BaHfV2O8 (space group P-3m1, #164) | PET-OMat-S (machine-learned potential) (remark: without LO-TO splitting) | top zone-centre optical mode 951 cm⁻¹